Computed values

We ran r2SCAN+rVV10 on orthorhombic LaVP₂ (Pbcm) and found that its crystal density is 4.99 g/cm^3, its formation energy ΔE_cp relative to the most competing phases is 106 meV/atom, its cohesive energy is 5.33 eV/atom and its total density of states (TDOS) at E_F is 0.31 per eV per atom. When monoclinic SrB₂TeO₆ (P2₁/c) (NSP calculation) is calculated with r²SCAN, the crystal density is 4.20 g/cm^3 and the cohesive energy is 5.69 eV/atom. We ran r2SCAN+rVV10 on monoclinic NbO(SeO₃)F (P2₁/c) and found that its crystal density is 4.33 g/cm^3, its formation energy ΔE_cp relative to the most competing phases is -8 meV/atom and its cohesive energy is 5.22 eV/atom. When orthorhombic Mn₇C (Cmcm) is calculated with r²SCAN, the crystal density is 6.23 g/cm^3, the formation energy ΔE_cp relative to the most competing phases is 27 meV/atom, the cohesive energy is 3.80 eV/atom and the total density of states (TDOS) at E_F is 0.49 per eV per atom. We ran r²SCAN on Fe2TiGa (Fm-3m) and found that its crystal density is 7.19 g/cm^3, its formation energy ΔE_cp relative to the most competing phases is 103 meV/atom, its cohesive energy is 4.40 eV/atom and its total density of states (TDOS) at E_F is 1.41 per eV per atom. When MnTi2Se6 (P-31m) is calculated with r2SCAN+rVV10, the crystal density is 5.25 g/cm^3, the formation energy ΔE_cp relative to the most competing phases is 21 meV/atom, the cohesive energy is 4.36 eV/atom and the total density of states (TDOS) at E_F is 0.18 per eV per atom. When Cu3AsP (Cmcm) is calculated with r2SCAN+rVV10, the crystal density is 6.55 g/cm^3, the formation energy ΔE_cp relative to the most competing phases is 71 meV/atom, the cohesive energy is 3.80 eV/atom and the total density of states (TDOS) at E_F is 0.37 per eV per atom. When monoclinic K₉Co₇O₁₆ (P2) is calculated with r2SCAN+U, the crystal density is 3.30 g/cm^3. We ran r²SCAN on monoclinic TiVPd₂Si₂ (P2₁/m) and found that its crystal density is 7.05 g/cm^3, its formation energy ΔE_cp relative to the most competing phases is 42 meV/atom, its cohesive energy is 5.20 eV/atom and its total density of states (TDOS) at E_F is 0.33 per eV per atom. We ran r²SCAN on Ba3La2Sb4 (P21/c) and found that its crystal density is 5.66 g/cm^3, its formation energy ΔE_cp relative to the most competing phases is 37 meV/atom and its cohesive energy is 4.07 eV/atom. When TlBiFe4O9 (Pmc21) is calculated with r²SCAN, the crystal density is 6.51 g/cm^3, the formation energy ΔE_cp relative to the most competing phases is 76 meV/atom and the cohesive energy is 4.63 eV/atom. When orthorhombic MnScMoO₄ (Imma) is calculated with r2SCAN+U, the crystal density is 4.97 g/cm^3 and the formation energy ΔE_cp relative to the most competing phases is -6 meV/atom. We ran r²SCAN on MgMn3CoNi3 (R-3m) and found that its crystal density is 7.11 g/cm^3, its formation energy ΔE_cp relative to the most competing phases is 33 meV/atom, its cohesive energy is 3.98 eV/atom and its total density of states (TDOS) at E_F is 0.18 per eV per atom. When trigonal Na₂Mn₃SiO₆ (P31m) is calculated with r2SCAN+U, the crystal density is 3.57 g/cm^3 and the formation energy ΔE_cp relative to the most competing phases is 21 meV/atom. We ran r2SCAN+U on TlFeO2 (P21) and found that its crystal density is 6.69 g/cm^3 and its formation energy ΔE_cp relative to the most competing phases is 52 meV/atom. We ran r2SCAN+U on monoclinic KCr₃O₈ (P2₁/c) and found that its crystal density is 3.14 g/cm^3 and its formation energy ΔE_cp relative to the most competing phases is 46 meV/atom. When RuB3 (Pmmn) is calculated with r²SCAN, the crystal density is 6.61 g/cm^3, the formation energy ΔE_cp relative to the most competing phases is 101 meV/atom, the cohesive energy is 6.35 eV/atom and the total density of states (TDOS) at E_F is 0.24 per eV per atom. We ran r2SCAN+rVV10 on trigonal Cu₅InTe₄ (P3m1) and found that its crystal density is 6.72 g/cm^3, its formation energy ΔE_cp relative to the most competing phases is 50 meV/atom, its cohesive energy is 3.45 eV/atom and its total density of states (TDOS) at E_F is 0.18 per eV per atom. We ran r²SCAN on AlSeF7 (P1) (no spin) and found that its crystal density is 3.35 g/cm^3 and its cohesive energy is 4.03 eV/atom. When CaNi2P4 (Fddd) is calculated with r²SCAN, the crystal density is 4.14 g/cm^3, the formation energy ΔE_cp relative to the most competing phases is 25 meV/atom, the cohesive energy is 4.26 eV/atom and the total density of states (TDOS) at E_F is 0.34 per eV per atom. When rhombohedral K₃SbTe₃Se (R3m) is calculated with r2SCAN+rVV10, the crystal density is 4.01 g/cm^3, the formation energy ΔE_cp relative to the most competing phases is 25 meV/atom and the cohesive energy is 2.83 eV/atom. We ran r2SCAN+rVV10 on tetragonal Ag₂ZnSb (I4/mmm) and found that its crystal density is 8.96 g/cm^3, its formation energy ΔE_cp relative to the most competing phases is 165 meV/atom, its cohesive energy is 2.58 eV/atom and its total density of states (TDOS) at E_F is 0.34 per eV per atom. When monoclinic Fe₃ReO₈ (C2) is calculated with r²SCAN, the crystal density is 6.16 g/cm^3, the formation energy ΔE_cp relative to the most competing phases is 108 meV/atom and the cohesive energy is 5.27 eV/atom. When orthorhombic LaMnAlO₄ (Pnma) is calculated with r2SCAN+U, the crystal density is 4.81 g/cm^3 and the formation energy ΔE_cp relative to the most competing phases is 82 meV/atom. We ran r²SCAN on monoclinic Y₈MnFe₄Sc₃O₂₄ (Cc) and found that its crystal density is 5.40 g/cm^3, its formation energy ΔE_cp relative to the most competing phases is 22 meV/atom and its cohesive energy is 6.59 eV/atom. When monoclinic MoNi₃As₃ (Cm) is calculated with r2SCAN+rVV10, the crystal density is 8.50 g/cm^3, the formation energy ΔE_cp relative to the most competing phases is 56 meV/atom, the cohesive energy is 4.54 eV/atom and the total density of states (TDOS) at E_F is 0.51 per eV per atom. When rhombohedral CSb₇ (R3m) is calculated with r2SCAN+rVV10, the crystal density is 6.24 g/cm^3, the formation energy ΔE_cp relative to the most competing phases is 454 meV/atom, the cohesive energy is 2.96 eV/atom and the total density of states (TDOS) at E_F is 0.28 per eV per atom. We ran r²SCAN on orthorhombic Sc₂BeSi₃ (Fmmm) and found that its crystal density is 3.24 g/cm^3, its formation energy ΔE_cp relative to the most competing phases is 29 meV/atom, its cohesive energy is 4.90 eV/atom and its total density of states (TDOS) at E_F is 0.17 per eV per atom. When tetragonal Tl₄TiO₄ (P4/mbm) is calculated with r²SCAN, the crystal density is 7.15 g/cm^3, the formation energy ΔE_cp relative to the most competing phases is 85 meV/atom and the cohesive energy is 4.23 eV/atom. When Cu2OF2 (C2/c) is calculated with r2SCAN+U+rVV10, the crystal density is 5.48 g/cm^3 and the formation energy ΔE_cp relative to the most competing phases is -4 meV/atom. Experiment gives CuC (face-centered tetragonal, CaC2-like) a density of 4.62 g/cm³ (pycnometry). We ran r2SCAN+rVV10 on trigonal CuC (P-3m1) and found that its crystal density is 7.39 g/cm^3, its formation energy ΔE_cp relative to the most competing phases is 70 meV/atom, its cohesive energy is 5.85 eV/atom and its total density of states (TDOS) at E_F is 0.16 per eV per atom. We ran r²SCAN on trigonal NiAl₂ZrN₄ (P3m1) and found that its crystal density is 5.08 g/cm^3, its formation energy ΔE_cp relative to the most competing phases is 81 meV/atom, its cohesive energy is 5.85 eV/atom and its total density of states (TDOS) at E_F is 0.06 per eV per atom.